compound	space group	system	method	remark	result	measured
TaFeTe3	P21/m	-	DFT (LDA)	-	DOS within ~0.4 eV of E_F 0.622 states/eV per atom; spin polarization ratio near the Fermi energy -11.55 %; maximum spin magnetic moment on a single atom 2.112 μB	-
Sn2Al2Se3S	Fmm2	-	AM05	-	atomic volume 25 Å^3/atom	-
Tl3VO4	Imm2	+1.5% uniaxial strain along [100]	evGW@r²SCAN	-	calculated minimum direct band gap 4.495 eV	-
Ta2Se5	Cmmm	-	optB86b-vdW	-	atomic volume 28 Å^3/atom	-
Ti2S2SeTe	P3m1	-	r²SCAN+rVV10	-	lattice parameter along the a axis 3.518 Å; lattice parameter c 12.21 Å; ρ 4.647 g/cm3; mean nearest-neighbour distance 2.520 Å	-
Zn2HgBeMg2Te6	C2	-	DFT-PBEsol	-	heat of formation -0.5 eV per atom	-
cesium calcium iodide (CsCaI3)	Cmcm	-	DFT-r2SCAN	-	ρ 4.105 g/cm3; mean nearest-neighbour distance 3.297 Å; lattice parameter along the a axis 4.663 Å; unit cell dimension b 15.90 Å; lattice parameter c 12.09 Å; average distance from the Ca site to its 6 nearest neighbors 3.158 Å	CsCaI3 (Pnma): density 4.1 g/cm³ (single crystal)
Hf2ZrTaN4	Pmm2	-	DFT-PBEsol	without LO-TO splitting	maximum zone-center phonon frequency (no LO-TO splitting) 668 1/cm	-
Sn3SeTe2	P-3m1	-	DFT-HSE06	-	calculated electronic band gap 0.0 eV	-
MoWTaHf	Pm	on the lattice of TiTaWMo	DFT-PBEsol	-	intrinsic resistivity at 300 K 14 μΩ·cm	-
AgNiC4N4	Cmcm	-	PBEsol+SOC	-	maximum spin magnetic moment on a single atom 0.000 μB	-
PdGeTe4	P2/m	-	rVV10	doubtful: it relaxed to a cell whose proportions differ from the given one's by over 8%	heat of formation -0.1 eV per atom	-
SnZnCo2	Fm-3m	+0.8% biaxial strain in the (110) plane	PBEsol+DMFT	-	largest long-lived d-shell local moment in the paramagnetic state 0.282 μB; largest equal-time local magnetic moment of any d shell 1.361 μB; quasi-particle mass in units of the bare band mass 1.665	-
Rh2V5Ta	P-4m2	-	DFT-PBEsol	-	lowest zone-center optical phonon frequency (negative if imaginary) 121.9 1/cm; ρ_ab (phonon-limited, 300 K) 33.14 μΩ·cm; phonon-induced electrical resistivity in the c direction at 300 K 32.76 μΩ·cm; dimensionless electron–phonon coupling λ_el-ph 0.361; electronic MFP λ_e (T = 300 K) 4.813 nm	-
CaMg2Au2	I4/mmm	-	DFT-HSE06	-	lowest zone-center optical phonon frequency (negative if imaginary) 64.80 1/cm	-
TiAgCuFr2Te4	C222	-	mBEEF	-	heat of formation -0.8 eV per atom	-